First-principles data

[r²SCAN+rVV10] monoclinic Ir2RuLa6Cl3 (space group C2/m): magnitude of C_Q(Ir) = 434 MHz, highest zero-field quadrupole resonance frequency of the Ir nuclei = 217 MHz
[r²SCAN] tetragonal AuRb4O4 (space group I4/m): magnitude of C_Q(Au) = 96.5 MHz, highest zero-field quadrupole resonance frequency of the Au nuclei = 48.3 MHz
[r²SCAN+rVV10] monoclinic IrMgBr6 (space group C2/m): magnitude of C_Q(Ir) = 518 MHz, highest zero-field quadrupole resonance frequency of the Ir nuclei = 261 MHz
[r²SCAN] CoNi2Ir (space group P2/m): magnitude of C_Q(Ir) = 105 MHz, highest zero-field quadrupole resonance frequency of the Ir nuclei = 54.0 MHz
[r²SCAN] CoIr2Te6 (space group C2/m): magnitude of C_Q(Ir) = 186 MHz, highest zero-field quadrupole resonance frequency of the Ir nuclei = 106 MHz
[r²SCAN] Li2IrO4 (space group C2/m): magnitude of C_Q(Ir) = 188 MHz, highest zero-field quadrupole resonance frequency of the Ir nuclei = 101 MHz
[r²SCAN] monoclinic IrRh2Co (space group Cm): magnitude of C_Q(Ir) = 74.9 MHz, highest zero-field quadrupole resonance frequency of the Ir nuclei = 38.3 MHz
[r²SCAN+rVV10] orthorhombic AuCsSe4 (space group Cmcm): magnitude of C_Q(Au) = 505 MHz, highest zero-field quadrupole resonance frequency of the Au nuclei = 252 MHz
[r²SCAN+rVV10] monoclinic AuIrBa4I2 (space group P2/m): magnitude of C_Q(Au) = 159 MHz, highest zero-field quadrupole resonance frequency of the Au nuclei = 87.3 MHz
[r²SCAN+rVV10] trigonal Hg2SrRb3Cl9 (space group P-3m1): magnitude of C_Q(Hg) = 6.56 MHz, highest zero-field quadrupole resonance frequency of the Hg nuclei = 3.28 MHz
[r²SCAN] tetragonal GaZn2Ir4Hf (space group P4/mmm): magnitude of C_Q(Ir) = 64.2 MHz, highest zero-field quadrupole resonance frequency of the Ir nuclei = 32.5 MHz
[r²SCAN] tetragonal Ga2Au2La (space group I4/mmm): magnitude of C_Q(Au) = 52.0 MHz, highest zero-field quadrupole resonance frequency of the Au nuclei = 26.0 MHz
[r²SCAN] orthorhombic Al3GaIrSr (space group Pmma): magnitude of C_Q(Ir) = 166 MHz, highest zero-field quadrupole resonance frequency of the Ir nuclei = 86.2 MHz
[r²SCAN+rVV10] triclinic HfIn2HgBr6 (space group P1): magnitude of C_Q(Hf) = 312 MHz, highest zero-field quadrupole resonance frequency of the Hf nuclei = 64.3 MHz
[r²SCAN] EuHgSn (space group P63mc): magnitude of C_Q(Hg) = 121 MHz, highest zero-field quadrupole resonance frequency of the Hg nuclei = 60.4 MHz
[r²SCAN] Y8IrAu2 (space group C2/m): magnitude of C_Q(Au) = 285 MHz, highest zero-field quadrupole resonance frequency of the Au nuclei = 149 MHz
[r²SCAN+rVV10] Rb2HgIn2I6 (space group P-1): magnitude of C_Q(Hg) = 584 MHz, highest zero-field quadrupole resonance frequency of the Hg nuclei = 293 MHz
[r²SCAN] Hf3NiIr2ZnAl2 (space group Amm2): magnitude of C_Q(Ir) = 763 MHz, highest zero-field quadrupole resonance frequency of the Ir nuclei = 382 MHz
[r²SCAN] NbRuPt (space group Cmcm): magnitude of C_Q(Ru) = 4.55 MHz, highest zero-field quadrupole resonance frequency of the Ru nuclei = 1.29 MHz, EFG V_zz (Pt) = 2.85 ×10²¹ V/m², platinum electric field gradient (EFG) asymmetry parameter = 0.91
[r²SCAN] monoclinic RuHg2Mg2O6 (space group C2/m): magnitude of C_Q(Hg) = 644 MHz, highest zero-field quadrupole resonance frequency of the Hg nuclei = 323 MHz
[r²SCAN] rhombohedral ordered Ba3.5Ca0.5IrO6 (space group R32): magnitude of C_Q(Ir) = 558 MHz, highest zero-field quadrupole resonance frequency of the Ir nuclei = 285 MHz
[r²SCAN] tetragonal In8IrSr2 (space group P4/mmm): magnitude of C_Q(Ir) = 11.6 MHz, highest zero-field quadrupole resonance frequency of the Ir nuclei = 5.80 MHz
[r²SCAN] SrIrP (space group P213): magnitude of C_Q(Ir) = 634 MHz, highest zero-field quadrupole resonance frequency of the Ir nuclei = 317 MHz
[r²SCAN] tetragonal ZnLa2Sr (space group P4mm): magnitude of C_Q(Zn) = 2.46 MHz, highest zero-field quadrupole resonance frequency of the Zn nuclei = 0.737 MHz
[r²SCAN] orthorhombic Zn3AuCa (space group Cmcm): magnitude of C_Q(Au) = 156 MHz, highest zero-field quadrupole resonance frequency of the Au nuclei = 79.0 MHz
[r²SCAN] LuAu4 (space group I4/m): magnitude of C_Q(Au) = 101 MHz, highest zero-field quadrupole resonance frequency of the Au nuclei = 54.6 MHz
[r²SCAN] orthorhombic IrNb14Ti (space group Cmmm): magnitude of C_Q(Ir) = 46.6 MHz, highest zero-field quadrupole resonance frequency of the Ir nuclei = 23.7 MHz
[r²SCAN] tetragonal Sn5IrLa (space group P4/mmm): magnitude of C_Q(Ir) = 72.9 MHz, highest zero-field quadrupole resonance frequency of the Ir nuclei = 36.5 MHz
[r²SCAN] orthorhombic Ga3Ir2Sc (space group Cmcm): magnitude of C_Q(Ir) = 329 MHz, highest zero-field quadrupole resonance frequency of the Ir nuclei = 173 MHz
[r²SCAN] orthorhombic ZnMgLa3 (space group Cmcm): magnitude of C_Q(Zn) = 0.285 MHz, highest zero-field quadrupole resonance frequency of the Zn nuclei = 0.085 MHz
[r²SCAN] hexagonal Ir3Sc3Ge2B (space group P-62m): magnitude of C_Q(Ir) = 319 MHz, highest zero-field quadrupole resonance frequency of the Ir nuclei = 160 MHz
[r²SCAN+rVV10] hexagonal LaAu3(CN)6·3H2O (space group P6_3/mcm): magnitude of C_Q(Au) = 1082 MHz, highest zero-field quadrupole resonance frequency of the Au nuclei = 543 MHz, EFG V_zz (C) = -6.21 ×10²¹ V/m²